Simulation summary

According to PBEsol on HSE06 geometries, the V_O–V_O complex in o-HfO2 (space group Pca21) (charge -1, spin 1/2, on the O site with 4 Hf at a mean 2.18 Å and the O site with 4 Hf at a mean 2.18 Å, about C1 symmetry, nucleus: Hf with 6 O at 2.04 to 2.23 Å, 3.84 Å from the atom with the most spin) (remark: this charge is never the stable one; the electron may be partly the host's own) has a net spin on the atom (in its Voronoi cell) of 0.091 electrons.
According to PBEsol on HSE06 geometries, interstitial C in 4H-SiC (space group P63mc) (4H polytype, charge +1, spin 1/2, about C1 symmetry, nucleus: Si with 4 C at 1.82 to 1.87 Å, 1.82 Å from the atom with the most spin) has a net spin on the atom (in its Voronoi cell) of 0.028 electrons.
At the r2SCAN on HSE06 geometries level, the N_O–Cu_i complex in quartz (SiO2) (space group P3221) (charge +2, spin 1, about C1 symmetry, nucleus: Cu with 1 N at 1.85 Å and 2 O at 1.91 to 2.21 Å, part of the defect, 1.85 Å from the atom with the most spin) shows a net spin on the atom (in its Voronoi cell) of 0.688 electrons.
According to HSE06, the B_Si–In_Si complex in Si-I (charge -1, spin 1/2, about C3v symmetry, nucleus: Si with 4 Si at 2.36 Å, 6.33 Å from the atom with the most spin, mean of 3 alike) has a net spin on the atom (in its Voronoi cell) of 0.008 electrons and a net p spin on the atom (in its PAW sphere) of 0.004 electrons.
According to PBEsol on HSE06 geometries, the Si_N–H_i complex in β-Si3N4 (space group P63/m) (charge -1, spin 1/2, on the N site with 3 Si at a mean 1.74 Å, about C1 symmetry, nucleus: Si with 3 N at 1.77 to 1.78 Å and 1 Si at 2.22 Å, 2.22 Å from the atom with the most spin) (remark: this charge is never the stable one) has a net spin on the atom (in its Voronoi cell) of 0.190 electrons.
At the r2SCAN on HSE06 geometries level, V_Si in hafnon (HfSiO4) (charge -2, spin 1, about C2 symmetry, nucleus: Hf with 8 O at 1.98 to 2.42 Å, 2.13 Å from the atom with the most spin, mean of 2 alike) (remark: this charge is never the stable one) shows a net spin on the atom (in its Voronoi cell) of -0.007 electrons.
According to HSE06, the F_i–H_i complex in monoclinic ZrO2 (space group P21/c) (charge -1, spin 1/2, about C1 symmetry, nucleus: Zr with 7 O at 2.08 to 2.27 Å, 3.24 Å from the atom with the most spin) (remark: this charge is never the stable one) has a net spin on the atom (in its Voronoi cell) of 0.138 electrons, a net s spin on the atom (in its PAW sphere) of 0.010 electrons, a net p spin on the atom (in its PAW sphere) of 0.001 electrons, a net d spin on the atom (in its PAW sphere) of 0.096 electrons and a net f spin on the atom (in its PAW sphere) of 0.001 electrons.
At the DD-PBE0 on HSE06 geometries level, the Al_Si–V_N complex in Si2N2O (space group Cmc21) (charge +1, spin 1/2, about C1 symmetry, nucleus: Si with 1 O at 1.62 Å and 3 N at 1.71 to 1.75 Å, 2.89 Å from the atom with the most spin) (remark: this charge is never the stable one; not fully relaxed) shows a net spin on the atom (in its Voronoi cell) of 0.006 electrons.
According to HSE06, Sc_In in bixbyite In2O3 (space group Ia-3) (charge +1, spin 1/2, on the In site with 6 O at a mean 2.19 Å, about C1 symmetry, nucleus: Sc with 6 O at 2.06 to 2.21 Å, part of the defect, 2.19 Å from the atom with the most spin) has a net spin on the atom (in its Voronoi cell) of -0.012 electrons, a net s spin on the atom (in its PAW sphere) of -0.002 electrons, a net p spin on the atom (in its PAW sphere) of -0.003 electrons and a net d spin on the atom (in its PAW sphere) of -0.011 electrons.